Simulation summary

Q: What does LAK on r²SCAN geometries give for an O atom (bonded to 3 In and 1 Ga at 1.90 to 2.36 Å) in amorphous InGaZnO4 (cooled at 270 K/ps) (defect-free, quenched sample 3) (remark: such values missed their lab check; a learned potential made the glass)?
A: The nuclear quadrupole coupling constant C_Q of ¹⁷O is -2.76 MHz.

Q: What does HSE06 on r²SCAN geometries give for an O atom (bonded to 3 In and 1 Zn; 3.57 Å from the defect) at interstitial H (charge +1; as a hydroxyl; nearest metals Ga at 2.6 Å, In at 2.6 Å, Ga at 2.7 Å, In at 2.8 Å and In at 3.0 Å) in non-crystalline In–Ga–Zn oxide with [In]:[Ga]:[Zn] = 2:3:1 (remark: such values missed their lab check; a learned potential made the glass)?
A: The nuclear quadrupole coupling constant C_Q of ¹⁷O is -2.32 MHz.

Q: What does HSE06 on r²SCAN geometries give for an O atom (bonded to 4 In at 2.15 to 2.28 Å) in amorphous In-Ga-Zn oxide (In:Ga:Zn = 5:1:3) (defect-free, quenched sample 3) (remark: such values missed their lab check; a learned potential made the glass)?
A: The nuclear quadrupole coupling constant C_Q of ¹⁷O is 0.84 MHz.

Q: What does LAK on r²SCAN geometries give for an O atom (bonded to 2 In and 2 Zn; 3.05 Å from the defect) at an O vacancy (charge +2; the missing O was bonded to 1 In and 3 Zn; nearest metals Zn at 1.9 Å, In at 2.6 Å, Zn at 2.7 Å, Zn at 2.7 Å and Zn at 3.1 Å) in indium zinc oxide (amorphous, 1 In per 3 Zn) (remark: such values missed their lab check; a learned potential made the glass)?
A: The nuclear quadrupole coupling constant C_Q of ¹⁷O is -1.86 MHz.

Task: estimate the LAK on r²SCAN geometries result for an O atom (neighbours Ga at 1.86 Å (which has 4 O), Ga at 1.92 Å (4 O), In at 2.12 Å (6 O), In at 2.62 Å (6 O); 2.42 Å from the defect) at interstitial H (charge -1; as H on metal; nearest metals Ga at 1.9 Å, In at 2.0 Å, Zn at 2.5 Å, In at 3.0 Å and In at 3.1 Å) in amorphous In-Ga-Zn oxide (In:Ga:Zn = 2:1:1) (remark: such values missed their lab check; a learned potential made the glass; usually not the lowest form at this charge; the sign means little, as η is near 1).
Answer: nuclear quadrupole coupling constant C_Q of ¹⁷O -2.25 MHz and quadrupolar asymmetry parameter η_Q 0.79

Task: estimate the HSE06 on r²SCAN geometries result for an O atom (bonded to 1 In and 2 Ga; 3.15 Å from the defect) at an O vacancy holding one H (charge -1; as H on metal; the missing O was bonded to 2 In, 1 Ga and 1 Zn; nearest metals Ga at 1.8 Å, In at 1.9 Å, Zn at 2.6 Å, In at 3.0 Å and Ga at 3.6 Å) in amorphous In-Ga-Zn oxide (In:Ga:Zn = 1:3:2) (remark: such values missed their lab check; a learned potential made the glass; it may ionize in a larger cell; metals trap two of the electrons, and in HSE06 such forms are almost never as stable as charge +1).
Answer: nuclear quadrupole coupling constant C_Q of ¹⁷O 4.01 MHz

Q: What does LAK on r²SCAN geometries give for an O atom (bonded to 1 Ga and 2 Zn; to 1 Ga and 3 Zn without the defect; 2.97 Å from the defect) at interstitial H (charge +1; as a hydroxyl; nearest metals Zn at 2.5 Å, Zn at 2.7 Å, In at 2.7 Å, Zn at 2.7 Å and Ga at 2.8 Å) in non-crystalline In–Ga–Zn oxide with [In]:[Ga]:[Zn] = 1:3:6 (remark: such values missed their lab check; a learned potential made the glass; includes a lasting rearrangement of the glass)?
A: The nuclear quadrupole coupling constant C_Q of ¹⁷O is 3.55 MHz.

Q: What does DFT (r2SCAN) give for an O atom (bonded to 3 In and 1 Zn; 3.94 Å from the defect) at an O vacancy (charge +2; the missing O was bonded to 4 In; nearest metals In at 1.8 Å, In at 2.2 Å, In at 2.2 Å, In at 2.8 Å and In at 3.6 Å) in non-crystalline In–Ga–Zn oxide with [In]:[Ga]:[Zn] = 5:1:6 (remark: such values missed their lab check; a learned potential made the glass; includes a lasting rearrangement of the glass; the sign means little, as η is near 1)?
A: The nuclear quadrupole coupling constant C_Q of ¹⁷O is 1.03 MHz and the quadrupolar asymmetry parameter η_Q is 0.97.

Task: estimate the HSE06 on r²SCAN geometries result for an O atom (bonded to 3 In and 1 Ga; 3.56 Å from the defect) at interstitial H (charge -1; as H on metal; nearest metals In at 1.8 Å, Ga at 1.8 Å, In at 3.1 Å, Ga at 3.1 Å and In at 3.4 Å) in non-crystalline In–Ga–Zn oxide with [In]:[Ga]:[Zn] = 3:1:1 (remark: such values missed their lab check; a learned potential made the glass; usually not the lowest form at this charge).
Answer: nuclear quadrupole coupling constant C_Q of ¹⁷O 2.98 MHz